Calculations on the point defect N_i in w-aluminum nitride (charge state -1) with DFT (r2SCAN) (remark: such values missed their lab check, which had only other elements) yield an Al 2p XPS binding energy shift from the pristine host (initial-state approximation, one atom 1.7 Å away from the defect center) of -1.09 eV, an initial-state Al 2p core-level binding energy shift relative to the pristine crystal, averaged over 2 atoms at 2.0 Å from the defect center (lower value of 2 inequivalent site types at that distance) of -0.62 eV, an Al 2p BE shift vs. defect-free bulk in the initial-state approximation (single atom 2.0 Å from the defect centre, higher-valued of 2 environments at this distance) of -0.44 eV, an Al 2p XPS binding energy shift from the pristine host (initial-state approximation, one atom 3.0 Å away from the defect center) of -0.76 eV and an initial-state Al 2p core-level shift (CLS) in binding energy vs. pristine bulk, mean over 2 atoms 3.4 Å from the defect centre of -0.28 eV.
With r²SCAN+rVV10//rev-vdW-DF2, we obtain for Al(acac)I2* → Al(acac)I* + I* on the Al/Sc-terminated Al3Sc(111) surface (acac: acetylacetonate) (remark: this method puts whole depositions too far uphill) a reaction energy for separately adsorbed reactants and products of -0.11 eV.
With r²SCAN on HSE06 geometries, we obtain for the point defect Ir_Si in quartz (silica) (P3_221) (charge -3, spin 1, about C1 symmetry, nucleus: O with 1 Si at 1.69 Å and 1 Ir at 1.91 Å, part of the defect, 1.91 Å from the atom with the most spin) (remark: the ground state is unsure; in a test radical the isotropic part was over 25% off the all-electron value) an isotropic ¹⁷O HFCC of -16.0 MHz and an axial component of the ¹⁷O hyperfine tensor, (A∥ − A_iso)/2 of -15.3 MHz.
With r²SCAN on HSE06 geometries, we obtain for the point defect O_i in bixbyite indium oxide (charge +1, spin 1/2, about C1 symmetry, nucleus: O with 1 O at 1.32 Å and 2 In at 2.20 to 2.27 Å, 1.32 Å from the atom with the most spin) (remark: in a test radical the isotropic part was over 25% off the all-electron value) an isotropic ¹⁷O HFCC of -50.4 MHz and an axial component of the ¹⁷O hyperfine tensor, (A∥ − A_iso)/2 of -66.5 MHz.
Calculations on the loss of C2H4 from W(C2H4)(CO)5 to give W(CO)5 in the gas phase with r²SCAN-D4//ωB97X-D3(BJ) (remark: not checked against measurements) yield a bond dissociation energy at 0 K of 1.44 eV.
With DFT (r2SCAN), we obtain for S substituting for Ni at the coincidence interface of Pnma NiSi(010) with Ta-terminated WC-type TaN(0001) (one solute atom per 1.42 nm², matched at 5:19 surface cells, rotated by 7.4°, TaN strained by 3.5% and -3%) (remark: this method missed its lab check; an idealized interface, with no sites tried inside the TaN; the host has moments that may be an artifact; the conductor would break within itself first) a Rice-Wang embrittlement energy per solute atom, signed negative for embrittlers and positive for cohesion enhancers, solute ending up on the TaN fracture surface of -3.80 eV and a change in ideal work of separation per unit area on solute segregation, solute remaining on the TaN surface of -0.43 J m-2.
With DFT-LDA, we obtain for polar o-HfO2 with 6.25% of the cations replaced by Y and 1.56% of the O sites left vacant as compensation (biaxially strained (+2%) (001) film, one Hf30Y2O63 special quasi-random supercell, monodomain state, direction 1 the long axis and direction 3 the polar axis, with P measured from fluorite) (remark: not checked against measurements) a piezoelectric tensor component e33 of -1.92 C/m2, a piezoelectric tensor component e31 of -2.02 C/m2, a piezoelectric tensor component e32 of -1.51 C/m2, a piezoelectric tensor component e15 of -0.39 C/m2 and a piezoelectric tensor component e24 of 0.52 C/m2.
Calculations on atomic Br adsorbed on bare anatase TiO2(101) (0.86/nm² coverage) with HSE06-D3//r²SCAN+rVV10 (remark: not checked against measurements) yield a binding energy to the surface (negative if bound) of -0.53 eV and an adsorption energy with respect to 1/2 Br2(g) of 0.62 eV.
With PBEsol + Kubo-Greenwood, we obtain for Si randomly substituted for Ta in TaC (tantalum carbide) (Fm-3m) (12% of Ta sites, equivalent to 5.8 per 100 total lattice sites, no thermal vibrations, isotropic average) (remark: not checked against measurements) a residual resistivity ρ0 of 53.2 micro-ohm cm and a specific residual resistivity of the defects ρ0/c of 9.2 μΩ cm per % of sites.
With HSE06 on r²SCAN+rVV10 geometries, we obtain for layered hexagonal (held flat) AlN with In on 33.3% of the cation sites (stress-free, one quasi-random Al32In16N48 cell) (remark: this method missed its lab check) a calculated band-gap energy (counting any defect levels) of 2.7 eV.
Calculations on the Mg_Co-V_Co complex in CaF2-type cobalt disilicide (in the most stable geometry along its diffusion pathway) with DFT (PBEsol) (remark: not checked against measurements) yield a lowest principal value of the force dipole tensor (positive when it dilates the crystal) of 4.8 eV, a second-largest principal component of the elastic dipole tensor (positive if the defect expands the lattice) of 13.5 eV and an elastic dipole tensor, max. principal value (> 0 for expansion) of 14.2 eV.
Calculations on the reaction N-H* + MoO2Br2 → N-MoO2Br* + HBr at a full inhibitor layer of acetic acid (bound by AcOH + NH2* → C2H3O2* + NH3; 4.3 per nm²) on a-Si3N4 with 4.3 NH2/nm² and 4.3 NH/nm² (10 Pa gas pressure, 1.16 nm² cell) with transition-state theory on rev-vdW-DF2//r²SCAN+rVV10 (remark: not checked against measurements; its edge-sharing tetrahedra may be unusually reactive; one patch of a glass that a learned potential made; the slab has a lower form; with estimated vibrations) yield a log10 of the net rate per site in s⁻¹ at 250 °C, ignoring competing reactions of -7.1, a log10 of the net rate per site in s⁻¹ at 400 °C, ignoring competing reactions of -5.6 and a log10 of the net rate per site in s⁻¹ at 550 °C, ignoring competing reactions of -4.7.
With HSE06 + Boltzmann transport with a constant mean free path, we obtain for Pd3Bi2S2 (C2/m) (structure relaxed with r2SCAN, axes chosen so that a > b > c) (remark: not checked against measurements) a transverse orbital magnetoresistance Δρ/ρ at Bλ = 100 T nm (averaged over three axes) of 1.6 %, a transverse orbital magnetoresistance Δρ/ρ at Bλ = 1000 T nm (averaged over three axes) of 47 %, a longitudinal orbital MR (three-axis average, field × mean free path = 100 T nm) of 0.79 % and a longitudinal orbital MR (three-axis average, field × mean free path = 1000 T nm) of 15 %.
Calculations on an In atom (bonded to 6 O; to 5 O without the defect; 2.73 Å from the defect) at interstitial H (charge -1; as a hydroxyl; nearest metals Zn at 2.6 Å, Zn at 2.7 Å, In at 2.7 Å, Ga at 3.1 Å and Ga at 3.3 Å) in InGaZnO4 in the amorphous state with DFT (r2SCAN) (remark: not checked against measurements; a learned potential made the glass; metals trap two of the electrons, and in HSE06 such forms are almost never as stable as charge +1; includes a lasting rearrangement of the glass; without the cell's charged background, about 0.2 eV higher per unit of positive charge; with the core hole its sign may differ) yield an initial-state In 1s binding energy relative to the average for indium in the defect-free film of 0.33 eV and an In 1s BE shift (initial state only, same atom, defective minus pristine) of 0.05 eV.
Calculations on wz-ZnO alloyed with Se at an anion fraction of 4.17% (fully relaxed Zn48O46Se2 supercell, single-domain) with r²SCAN+rVV10 (remark: this method missed its lab check) yield a piezo coefficient d33 of 12.0 pm/V, a piezo coefficient d31 of -6.0 pm/V, a piezo coefficient d15 of -14.1 pm/V and a piezoelectric strain coefficient d33,f of a laterally clamped film, along c of 5.90 pm/V.
Calculations on the fragmentation of adsorbed SiI2N(CH3)2 into N(CH3)2 and SiI2 adspecies on Si-terminated NbSi2(10-12) with harmonic transition-state theory on RPBE//rev-vdW-DF2 yield a 200 °C forward rate constant, log10(k/s⁻¹) of 7.7, a 300 °C forward rate constant, log10(k/s⁻¹) of 8.6 and a 400 °C forward rate constant, log10(k/s⁻¹) of 9.3.
Calculations on the reaction O-[C3H9Si]* + GaCl3 → O-GaCl2* + [C3H9Si]Cl at a full inhibitor layer of (dimethylamino)trimethylsilane (bound by SiMe3(NMe2) + H* → SiC3H9* + C2H7N; 2.7 per nm²), less one molecule per cell, on amorphous Al2O3 with 7.2 OH per nm² (1.11 nm² cell, gas at 10 Pa) with transition-state theory on r²SCAN+rVV10 (remark: not checked against measurements; one patch of a glass that a learned potential made; the slab has a lower form; with estimated vibrations) yield a log10 of the frequency factor for reaction of the adsorbed molecule in s⁻¹ at 250 °C of 13.1 and a log10(k/s⁻¹) from the adsorbed state at 250 °C of -6.9.
With HSE06 (partly with r²SCAN force constants) + T-matrix and Boltzmann transport, we obtain for a vacancy on Si's site in 4H-SiC (P63mc) (4H polytype, quasi-cubic (k) Si site, charge +2, no free-carrier scattering, averaged over directions) (remark: the same calculation in r2SCAN missed its lab check on dopants that give free carriers; the defect's scattering is probably a little low; the change in the bonds probably reaches beyond the atoms calculated; rough, as it's largely extrapolated to long waves; rough, as its electronic state depends on the k-points; a lower structure may have been missed; this charge state may not be the stable one) a lattice thermal conductivity κL (300 K, 1e21 defects/cm³) of 45.2 W/mK.
Calculations on Mo(C6H6)2 on 2×1-reconstructed Si0.5Ge0.5(100) with both atoms of each dimer capped by one H (non-dissociative adsorption, θ = 0.82 nm⁻²) with r²SCAN+rVV10 (remark: the gap nearly closes, so it's sensitive to the cell and method; one random arrangement of the alloy) yield a closest nonbonded contact between adsorbate Mo and surface H of 3.39 Å and a maximum adsorption-induced Mo–C bond length change of 0.013 Å.
Calculations on the gas-phase dissociative electron attachment e⁻ + 1,3,5-C6H3F3 → C6H2F3 (SMILES Fc1[c]c(F)cc(F)c1) + H⁻ (parent molecule: 1,3,5-trifluorobenzene) with PBE0-D3(BJ)//ωB97X-D3(BJ) (remark: not checked against measurements) yield a thermodynamic threshold (T = 0 K) of 4.35 eV.
With binary-encounter-Bethe (BEB) theory on Hartree-Fock orbitals with an ωB97M-V threshold, we obtain for gaseous n-C3F7I (name: heptafluoro-1-iodopropane) (remark: not checked against measurements) a σ_max (total electron-impact ionization) of 14.4 Å² and a peak position of the electron-impact ionization cross section of 102 eV.
Calculations on HI on unpassivated NiAl(110) (coverage 1.08 per nm², reacted: split into I (on Al and Ni) and H (on Ni), 1 I-H bond opened) with vdW-DF2 (remark: the same calculation in r2SCAN+rVV10 missed its lab check; other products may be lower) yield an adsorption energy with surface reaction, referenced to the gas-phase molecule (exothermic negative) of -1.19 eV.
Calculations on the gas-phase dissociative electron attachment e⁻ + SiH2Ph → SiH2 + Ph⁻ with B2GP-PLYP-D3(BJ)//ωB97X-D3(BJ) (remark: not checked against measurements) yield a thermodynamic threshold (T = 0 K) of 2.28 eV.
With r²SCAN+rVV10, we obtain for an antipolar o-HfO2 (211) film (Pbca, freestanding, 5 cation layers thick) (indexing cell 10.0 × 5.2 × 5.0 Å, biaxial strain: -3%, adsorbates: none) (remark: this method missed its lab check) a deviation of the cation interplanar spacing d_1,2 from its bulk value (planes indexed from the surface, averaged over the two film surfaces) of 0.6 % and a deviation of the cation interplanar spacing d_2,3 from its bulk value (planes indexed from the surface, averaged over the two film surfaces) of 0.2 %.
With r²SCAN+rVV10, we obtain for a Pca2_1 Hf0.5Zr0.5O2 (111) slab in vacuum (5 cation layers) (polar axis [001], Hf planes alternating with Zr planes, adsorbed F⁻ (positive face) and F on O sites (negative face), each at a coverage of 2 per 45 Å²) (remark: the same calculation in HSE06 missed its lab check; it may have no barrier to the lower form; only metastable; the k-mesh can miss a band edge) an E_vac − E_VBM(bulk) at the positive polar surface of 6.72 eV and an ionization energy from the bulk VBM at the negative polar surface of 6.59 eV.
With r²SCAN on HSE06 geometries, we obtain for the Ga_Zn-V_Zn complex in B4 zinc oxide (charge 0, spin 1/2, about C1 symmetry, nucleus: Ga with 4 O at 1.80 to 1.90 Å, part of the defect, 4.77 Å from the atom with the most spin) a ⁶⁹Ga quadrupolar coupling constant CQ of -20.9 MHz and a net unpaired spin inside the atomic Voronoi polyhedron of 0.000 electrons.
With transition-state theory on rev-vdW-DF2//r²SCAN+rVV10 (no better than guessing on published processes), we obtain for the initial uptake of tetrakis(dimethylamido)hafnium after the inhibitor chlorotrimethylsilane (100 Pa; a full layer wherever it stays) on bare W(110) versus amorphous Si3N4 with 4.3 NH2 and 4.3 NH per nm² (precursor pressure at the surface 10 Pa) (remark: this method missed its lab check on sticking probabilities; first steps on ideal surfaces, not a film's selectivity; one patch of a glass that a learned potential made; the slab has a lower form; this approach missed its lab check on selectivity; uptake on W(110) may be too high) an orders of magnitude by which uptake on W(110) is faster than on Si3N4 at 150 °C of -7.7, an orders of magnitude by which uptake on W(110) is faster than on Si3N4 at 250 °C of -6.2 and an orders of magnitude by which uptake on W(110) is faster than on Si3N4 at 350 °C of -5.2.
Calculations on an O atom (bonded to 3 In and 1 Zn at 2.13 to 2.25 Å) in a-In–Ga–Zn–O with cation ratio In:Ga:Zn = 2:2:1 (defect-free, melt-quenched sample 5) with HSE06 on r²SCAN geometries (remark: such values missed their lab check; a learned potential made the glass) yield a ¹⁷O quadrupole coupling constant (C_Q) of 3.00 MHz.
With optB88-vdW//rev-vdW-DF2, we obtain for the fragmentation of adsorbed SiH3CH3 into CH3 and SiH3 adspecies on Si-terminated NiSi2(111) (remark: not checked against measurements) a reaction energy for separately adsorbed reactants and products of -0.84 eV.
With LAK on r²SCAN geometries, we obtain for an O atom (bonded to 1 Ga and 3 Zn at 1.87 to 2.06 Å) (the lower in coupling of 2 such) in amorphous Ga-Zn oxide (Ga:Zn = 1:5) (defect-free, quenched sample 1) (remark: such values missed their lab check; a learned potential made the glass) a ¹⁷O quadrupole coupling constant (C_Q) of -1.93 MHz.
Calculations on the gas-phase reaction SiCl3(CH2CH2CH3) + cyclo[CH2SiH2CH2SiH2] → SiCl2(CH2CH2CH3)(CH2SiH2CH2SiH2Cl) (second reactant: a molecular model of a carbosilane ring of two Si; surface modeled: a low-k organosilicate) with ωB97X-D3(BJ) yield a silicon–chlorine distance across the broken bond in the product of 5.38 Å, a residual Si···Cl Mayer bond order in the product after cleavage of that bond of 0.00, a r_Si–C (new bond, product geometry) of 1.84 Å, a Si–C Mayer bond order in the product (new bond) of 1.12, a r_Si–Cl (new bond, product geometry) of 2.07 Å and a Si–Cl Mayer bond order in the product (new bond) of 1.10.
With r²SCAN-D4//ωB97X-D3(BJ), we obtain for the gas-phase dissociative electron attachment e⁻ + tBuNH2 → NHtBu⁻ + H (parent molecule: tert-butylamine) (remark: not checked against measurements) a thermodynamic threshold (T = 0 K) of 3.41 eV.